DFT results

compound	symmetry	system	theory	remark	result
2H-WSe2	P63/mmc	C on Se's site	r2SCAN+rVV10	-	number of unpaired electrons in the 0 charge state 0.0; number of unpaired electrons in the -1 charge state 1; local magnetic moment on the C atom in charge state -1, within its PAW sphere 0.23 Bohr magnetons
Cl$_{4}$Ta	C2/m	-	rev-vdW-DF2	not checked against measurements	Δ$_{f}$G at T = 200 °C, harmonic, referenced to Ta(s) + Cl$_{2}$(g) at p(Cl$_{2}$) = 1 bar -1.154 eV per atom; Δ$_{f}$G at T = 300 °C, harmonic, referenced to Ta(s) + Cl$_{2}$(g) at p(Cl$_{2}$) = 1 bar -1.090 eV per atom; Δ$_{f}$G at T = 400 °C, harmonic, referenced to Ta(s) + Cl$_{2}$(g) at p(Cl$_{2}$) = 1 bar -1.027 eV per atom
dissociation step *Al(CH$_{3}$)$_{3}$F → *Al(CH$_{3}$)$_{2}$F + *CH$_{3}$ on the (111) facet of Mo	-	-	harmonic transition-state theory on optB88-vdW//rev-vdW-DF2	the same calculation in rev-vdW-DF2 missed its lab check on barriers; no saddle, as the path falls straight to the products	log10 k$_{f}$(200 °C) in s⁻¹ 11.0; log10 k$_{f}$(300 °C) in s⁻¹ 11.3; log10 k$_{f}$(400 °C) in s⁻¹ 11.5; log10 of the reverse rate constant in s⁻¹ at 300 °C, per site at unit coverages -1.1
CH3C(CH2)NH2 adsorbed on Co(0001)	-	-	detailed balance with unit sticking on rev-vdW-DF2	this method missed its lab check on binding energies	log10(k$_{d}$/s⁻¹) for desorption at 200 °C 2.5; log10(k$_{d}$/s⁻¹) for desorption at 300 °C 5.3; log10(k$_{d}$/s⁻¹) for desorption at 400 °C 7.2
parallel bilayer of WSi2N4 on MoSi2N4 in AbBcBbA BcCaCcB stacking	-	sites lettered from the bottom, anions in capitals, strained to a common lattice	rev-vdW-DF2	not checked against measurements	calculated band gap 1.64 eV
clean NiSi(010) surface (indexed in Pnma with b as the shortest axis)	-	surface Si atom (bonded to 6 Ni, and to Zr of the adsorbate; 1.4 Å below the adsorbate-free surface's top heavy atom) beside intact adsorbed ZrCl4, coverage 0.89 per nm²	r2SCAN ΔSCF on r2SCAN+rVV10 geometries	its lab check passed, but had no case like this; the thin slab distorts; the surface is metastable, as it has a lower form; a bond of the surface opens	E$_{B}$(Si 2p3/2) (E$_{F}$ = 0, calibrated to one experimental line) 99.40 eV; Si 2p3/2 binding energy shift relative to the substrate peak -0.17 eV; Si 2p3/2 XPS shift due to initial-state effects, measured from the substrate's own peak -0.15 eV; final-state contribution to the Si 2p3/2 core-level shift relative to the substrate peak -0.02 eV
amorphous SiOCN containing 11 atomic percent hydrogen (modeled as Si$_{40}$O$_{40}$N$_{18}$C$_{10}$H$_{14}$)	-	reaction Si-O + HF → Si-F + H-O of one molecule with one Si-O bond, at one 1.65 Å bond picked for a low transition state, with the attacked Si bonded to 1 O, 2 N and 1 C, and the leaving O to 2 Si at an angle of 121° to the bond, with the molecule beside it, before it reacts	r2SCAN+rVV10	the glass is a bond-switching model	Bader charge on the attacked Si atom 3.05 e; net atomic charge of the leaving O from Bader analysis -1.62 e; q$_{Bader}$(F of the molecule) -0.78 e; Bader charge q(H) of the transferred atom 0.74 e
Cl$_{2}$ adsorbed on the clean Ir(111) surface	-	coverage 0.98 per nm², reacted: split into 2 × Cl (on Ir), 1 Cl-Cl bond opened	vdW-DF2	the same calculation in r2SCAN+rVV10 missed its lab check	reactive adsorption energy from the gas (negative if exothermic) -2.79 eV
bare TiN(100)	-	reaction [C4H9O3P]H* + HfCl4 → [C4H9O3P]HfCl3* + HCl at a full inhibitor layer of butylphosphonic acid (bound by BuPO3H2 → PC4H10O3* + ½ H2; 5.6 per nm²), 1.78 nm² cell	r2SCAN+rVV10	not checked against measurements; from a constrained structure, not a true saddle; its electronic state is in doubt	activation barrier relative to the adsorbed state 4.98 eV
reaction SiIN(CH3)2* → N(CH3)2* + SiI* on Si/Ti-terminated C54-TiSi2(131) (axes a < b < c)	-	-	harmonic transition-state theory on rev-vdW-DF2	this method missed its lab check on barriers; a bond is so stretched that an adsorbate may be little more than its pieces; the barrier may be far too high, as the path may not begin at the reactant's lowest pose	log10 k$_{f}$(200 °C) in s⁻¹ -4.3; log10 k$_{f}$(300 °C) in s⁻¹ -1.0; log10 k$_{f}$(400 °C) in s⁻¹ 1.3
hexagonal GaN	-	missing N atom, net spin 0 μB at charge +1 and 1 μB at charge 0	HISS	this method missed its lab check	donor level (+/0) above E$_{v}$ 3.62 eV; donor level (+/0) below E$_{c}$ 0.43 eV
abstraction AlH(CH$_{3}$)$_{2}$(g) + H(g) → Al(CH$_{3}$)$_{2}$(g) + H$_{2}$(g)	-	-	r2SCAN-D4//ωB97X-D3(BJ)	-	ΔH$_{r}$(T = 298 K) -87.8 kJ/mol
gaseous Mg(NMe2)	-	name: (dimethylamido)magnesium	PBE0-D3(BJ)//ωB97X-D3(BJ)	not checked against measurements; a ground state's spin is unsure	adiabatic IP 6.78 eV
cubic Y2O3	Ia-3	interstitial O next to interstitial O, in its lowest form at each charge	r2SCAN	the pair may not be bound; the supercell may bias an open shell's anisotropy; not checked against measurements	lowest of the three principal elastic dipole components, charge +2, Fermi level pinned to the VBM (positive = lattice dilation) 10.0 eV; middle eigenvalue of the elastic dipole tensor, charge state +2, E$_{F}$ at the valence band maximum (positive for lattice expansion) 17.7 eV; maximum principal elastic dipole, charge +2, E$_{F}$ − E$_{VBM}$ = 0 (positive for expansion) 23.6 eV
Lu-doped wurtzite AlN with Lu on 33.3% of cation sites	-	stress-free, one quasi-random Al32Lu16N48 cell	HSE06	-	ε$_{⊥}$(0) relative to c at fixed strain 9.18; static dielectric constant parallel to c at constant strain, ε$_{∥}$^S 12.22
hydrogen-terminated Si(001)-2×1 surface, in-plane strain +1.5% (positive = tensile)	-	reaction PH3(g) + H* → PH2* + H2(g) (exchange with a surface group; the two bonds swap partners) at a surface Si atom, 2.44 nm² cell	ωB97M-V//r2SCAN+rVV10	not checked against measurements	E$_{ads}$ before reaction (negative = bound) -0.31 eV; energy of reaction between isolated reactants and isolated products -0.20 eV; reaction energy excluding product desorption (separated reactants to adsorbed products) -0.25 eV; desorption energy of the gas-phase product 0.05 eV